Calculated properties

When Ti5Ge3 on an InGaP2(001) substrate is calculated with r2SCAN, the interfacial energy γ is -0.14 J/m². When TaMoN on O-terminated diamond(001) is calculated with r2SCAN, the interfacial energy γ is -3.97 J/m². When NbGe2 on ZnS(110) is calculated with r2SCAN, the interfacial energy γ is 1.02 J/m². We ran r2SCAN on TiC on InP(001) and found that its interfacial energy γ is 0.72 J/m². When Ta3B4 on an InAs(001) substrate is calculated with r2SCAN, the interfacial energy γ is 1.55 J/m². When ScCu2Ga on GaN(000-1) is calculated with r2SCAN, the interfacial energy γ is -0.05 J/m². When ZrIr2 on a 3C-SiC(001) substrate is calculated with r2SCAN, the interfacial energy γ is 1.08 J/m². We ran r2SCAN on Sc on a ZnSe(110) substrate and found that its interfacial energy γ is -3.01 J/m². When Mo2C on GaN(10-10) is calculated with r2SCAN, the interfacial energy γ is 2.22 J/m². When Rh2Si on Si(111), with segregated H is calculated with r2SCAN, the interfacial energy γ is 0.26 J/m². When Ti2Ga on a GaP(110) substrate is calculated with r2SCAN, the interfacial energy γ is 0.18 J/m². We ran r2SCAN on Ag3Sn on a 3C-SiC(001) substrate and found that its interfacial energy γ is 1.85 J/m². We ran r2SCAN on NbNi3 on Ga2AsSb(001) and found that its interfacial energy γ is 0.93 J/m². When Ta on a Ga2AsP(110) substrate is calculated with r2SCAN, the interfacial energy γ is -0.14 J/m². When HfPd3 on a 4H-SiC(000-1) substrate is calculated with r2SCAN, the interfacial energy γ is 1.54 J/m². When YPt3 on a β-Ga2O3(-201) substrate is calculated with r2SCAN, the interfacial energy γ is 0.06 J/m². We ran r2SCAN on VP on GaAs(001) and found that its interfacial energy γ is 1.77 J/m². When CuAl2 on a β-Ga2O3(010) substrate is calculated with r2SCAN, the interfacial energy γ is -1.53 J/m². When Ti5Si3 on Si(110), with segregated C is calculated with r2SCAN, the interfacial energy γ is 0.87 J/m². We ran r2SCAN on TaRu on a 6H-SiC(0001) substrate and found that its interfacial energy γ is 1.27 J/m². When ReSi on a Si(001) substrate, with Sb segregation is calculated with r2SCAN, the interfacial energy γ is 1.57 J/m². We ran r2SCAN on Ta2Ni on a GaAs(110) substrate and found that its interfacial energy γ is 1.08 J/m². When HfSn on a ZnO(000-1) substrate is calculated with r2SCAN, the interfacial energy γ is -2.97 J/m². When WRh3 on a 4H-SiC(0001) substrate is calculated with r2SCAN, the interfacial energy γ is 0.46 J/m². When YCu2 on Ge(001) is calculated with r2SCAN, the interfacial energy γ is -0.92 J/m². When AuAl2 on In2AsP(001) is calculated with r2SCAN, the interfacial energy γ is 0.70 J/m². We ran r2SCAN on PtGe2 on InAs(110) and found that its interfacial energy γ is 0.66 J/m². When ScGa on a 3C-SiC(110) substrate is calculated with r2SCAN, the interfacial energy γ is 1.38 J/m². We ran r2SCAN on LaCu2 on a GaN(000-1) substrate and found that its interfacial energy γ is 0.25 J/m². When Zr5Ge3 on a Si(111) substrate is calculated with r2SCAN, the interfacial energy γ is 0.30 J/m². When Al on β-Ga2O3(-201) is calculated with r2SCAN, the interfacial energy γ is -3.54 J/m². We ran r2SCAN on YCu5 on a SiGe(110) substrate and found that its interfacial energy γ is 0.23 J/m².